DFT results

We ran CCSD(T)//ωB97X-D3(BJ) on Cl atom loss from gaseous CClBr2 to form CBr2 (remark: not checked against measurements) and found that its BDE(0 K) is 2.85 eV. We ran r2SCAN + one-dimensional multiphonon theory with HSE06 coupling on interstitial Ru in monoclinic HfO2 in P21/c (net spin 2 μB at charge +2 and 1 μB at charge +1) (remark: the spin is unsure; the host also self-traps holes; other routes probably dominate; such values missed their lab check badly, and real capture can be far faster) and found that its direct multiphonon-emission cross section for valence-band hole capture at 300 K, q = +1 is 2.9e-23 cm². When a Zn atom (bonded to 4 O; 3.23 Å from the defect) at interstitial H (charge +1; as a hydroxyl; nearest metals Zn at 2.5 Å, Zn at 2.5 Å, In at 2.6 Å, Zn at 2.7 Å and Ga at 3.1 Å) in amorphous InGaZnO4 (a-InGaZnO4) is calculated with r2SCAN (remark: such values missed their lab check; a learned potential made the glass; includes a lasting rearrangement of the glass), the ⁶⁷Zn C_Q is 17.0 MHz and the electric field gradient asymmetry parameter is 0.76. We ran ωB97M-V/SMD//B3LYP-D4 on the aqueous cleavage of the Si-Si bond of Si(SiH3)(CH3)(OH)-SiH3 (a cluster model of silicon with carbon) by HF2⁻ (3 further explicit waters, etchant at 1 mol/L, associative path) (remark: this method missed its lab check) and found that its relative Gibbs energy of the pre-reactive complex (25 °C, separated reactants as zero) is 18.3 kJ/mol, its G(TS1) − G(separated reactants) for Si–F formation at 25 °C is 58.9 kJ/mol, its free-energy difference at 25 °C (first intermediate, an adduct, minus separated reactants) is 46.2 kJ/mol, its ΔG‡ of TS2 (Si–Si scission, 25 °C) measured from the separated reactants is 63.3 kJ/mol, its Gibbs energy of the 2nd intermediate with respect to the infinitely separated reactants at 25 °C (bond ruptured, new group attached to the centre) is 45.4 kJ/mol and its free energy at 25 °C of the third activated complex (3 hydrogen transfers) with the separated reactants taken as zero is 50.2 kJ/mol. When an Al atom (bonded to 3 O at 1.83 to 1.87 Å and 1 Hf at 3.09 Å; 1.5 Å from the defect's centre; 1.1 Å into the amorphous Al2O3 from the interface) at an O vacancy (charge -2; 0.5 Å into the amorphous Al2O3 from the interface) in a stack of amorphous HfO2 film on amorphous Al2O3 is calculated with r2SCAN ΔSCF on HSE06 geometries (remark: atoms' shifts narrowly missed their lab check; one small model of the interface; the frozen core made Al's shifts 12% off in test molecules), the Al 2p binding energy shift with respect to the same atom without the defect is -1.45 eV. When an O atom (bonded to 2 In and 1 Ga; 2.58 Å from the defect) at interstitial H (charge -1; as a hydroxyl; nearest metals Ga at 2.4 Å, Ga at 2.5 Å, In at 2.7 Å, Ga at 2.8 Å and In at 3.0 Å) in indium gallium oxide (amorphous, 3 In per 1 Ga) is calculated with LAK on r2SCAN geometries (remark: such values missed their lab check; a learned potential made the glass; it may ionize in a larger cell; metals trap two of the electrons, and in HSE06 such forms are almost never as stable as charge +1; includes a lasting rearrangement of the glass), the ¹⁷O QCC (C_Q) is 4.24 MHz. When the reaction Si2H6(g) + H* → SiH3* + SiH4(g) (exchange with a surface group; the molecule's Si atom gives one of its own H atoms to the leaving group, and takes the surface's) at a surface Si atom on hydrogen-terminated Si(111) surface (1.15 nm² cell) is calculated with rev-vdW-DF2//r2SCAN+rVV10 (remark: not checked against measurements), the pre-reaction adsorption energy, negative when bound is -0.23 eV, the energy of reaction between isolated reactants and isolated products is -0.33 eV, the E_rxn with the gaseous product still adsorbed, relative to the separated reactants is -0.47 eV and the energy needed to release the adsorbed product into the gas phase is 0.13 eV. When the silver–tin neutral-atom pair in isolation (lowest electronic state found, relative to the separate atoms) is calculated with scalar-relativistic LDA (remark: not checked against measurements), the interatomic potential energy U(r) at r = 0.8 Å is 648.0 eV, the interatomic potential energy U(r) at r = 0.9 Å is 406.6 eV, the interatomic potential energy U(r) at r = 1 Å is 262.2 eV, the interatomic potential energy U(r) at r = 1.1 Å is 170.8 eV, the interatomic potential energy U(r) at r = 1.2 Å is 110.1 eV and the interatomic potential energy U(r) at r = 1.3 Å is 69.84 eV. When a substitutional iron impurity at the silicon site (Fe_Si) in 4H-SiC in No. 186 (4H polytype, charge +1, spin 3/2, on the hexagonal site of Si, about C3v symmetry, nucleus: Si with 4 C at 1.88 to 1.89 Å, 3.08 Å from the atom with the most spin, mean of 3 alike) is calculated with HSE06 (remark: the ground state is unsure; the isotropic part lacks core polarization), the A_iso(²⁹Si) is -2.48 MHz and the b(²⁹Si) (A∥ = a + 2b) is -0.80 MHz. We ran r2SCAN on C interstitial at the asymmetric 86° (8 -9 1 5)/(4 -3 -1 -15) grain boundary in hcp Ru (site ranked 44 of 84 from the most stable by a learned potential, 0.97 solute atoms per nm²) (remark: not checked against measurements) and found that its solute segregation energy with respect to the most stable solute site in bulk Ru (negative for attraction) is -0.68 eV. When a gas-phase ligand-exchange intermediate (reactants ZnCl2 + Al(CH3)3, products Zn(CH3)Cl + Al(CH3)2Cl) (singlet, with both the old and the new bonds) is calculated with ωB97X-D3(BJ), the relative entropy at 298 K and 1 bar (vs. separated reactants) is -152.5 J/(mol K) and the net Hirshfeld charge on the first reactant moiety is 0.01 e. When adsorbed OSiO on Si-terminated CoSi2(111) is calculated with rev-vdW-DF2, the adsorbate net charge from Bader charge analysis is -1.38 e, the change in work function due to adsorption of one adsorbate per 1.12 nm² is 0.14 eV and the highest unscaled harmonic adsorbate frequency ω_max is 848 cm⁻¹.